Crystal & Space group & Case & Method & Result & experiment \\
\hline
Ta3GaN & Cmcm & - & HSE06 & formation energy -0.7 eV per atom & - \\
orthorhombic Ge1 Ta2(100) surface & Pnma & 13.6 Å thick & r2SCAN & surface energy 3.1 J/m² & - \\
triclinic ordered Ga$_{0.125}$Al$_{0.875}$Sb & P1 & neutral Al vacancy (VAl) (site 2 of 7), 48-atom simulation cell & HSE06 & calculated widest gap near the Fermi level 1.302 eV; calculated gap between filled and empty levels 0.000 eV & - \\
orthorhombic Ni3 Sn1 & Pmmn & - & PBEsol & formation energy -0.2 eV per atom & Ni3 Sn1 (LT, P63/mmc): formation enthalpy = -99.6 kJ/mol (298 K, nominal composition Ni0.74Sn0.26, tin solution calorimetry) \\